When a freestanding HfO$_2$ membrane with (101) faces and 8 cation layers, derived from the polar oIII polymorph (Pca2_1) (polar c axis, OH⁻ groups added to the positive face and H⁺ ions to the negative face, 1 of each per 36 Å² surface cell) is calculated with one-shot HSE06 on r2SCAN+rVV10 orbitals and geometries (remark: this method missed its lab check; sensitive to the arrangement of H; the k-mesh can miss a band edge), the ionization energy from the bulk VBM at the positive polar surface is 7.12 eV and the depth of the bulk valence band maximum below the vacuum level of the negative polar face is 6.92 eV.

When a freestanding ZrO$_2$ membrane with (100) faces and 6 cation layers, derived from the polar oIII polymorph (Pca2_1) (ε$_{biaxial}$ = -3%, bare slab, polar axis ∥ [001]) is calculated with r2SCAN+rVV10 (remark: the same calculation in HSE06 missed its lab check; the k-mesh can miss a band edge), the bulk-referenced ionization potential (average of the two surfaces) is 7.93 eV.

When a free-standing (010) film of 6 cation layers cut from monoclinic (P21/c) Hf0.5Zr0.5O2 (Hf and Zr in alternate planes, with 1 × (O replaced by 2 F) on each face per 27 Å² cell) is calculated with one-shot HSE06 on r2SCAN+rVV10 orbitals and geometries (remark: this method missed its lab check; the k-mesh can miss a band edge), the IP (bulk VBM, higher-vacuum-level side) is 9.01 eV and the ionization energy (IE) from the bulk VBM to the lower of the two faces' vacuum levels is 8.74 eV.